Computed values

ZnCu₂Sr (Pmmn) was studied in r2SCAN, where its reflectivity (450 nm) equals 60 %, its reflectivity (550 nm) equals 70 %, its reflectivity (633 nm) equals 74 % and its reflectivity (650 nm) equals 74 %. AgCuSc (P4/mmm) was studied in r2SCAN, where its reflectivity (450 nm) equals 45 %, its reflectivity (550 nm) equals 49 %, its reflectivity (633 nm) equals 45 % and its reflectivity (650 nm) equals 45 %.